DFT results

Formula  Space group  Case  Functional  Remark  Result  experiment
MnGa4  Im-3m  -  PBEsol  doubtful  DOS near E$_{F}$ (about ±0.4 eV) 0.356 states/eV per atom  -
silica  Ima2  +1.5% biaxial strain in the (001) plane  revPBE+D3  doubtful: it relaxed to a cell whose proportions differ from the given one's by over 8%  electron band mass 1.21 m0  SiO2 (amorphous): electron mass 0.5 m_e (film, tunnelling effective mass, thermally grown thin oxide, Fowler-Nordheim tunnelling)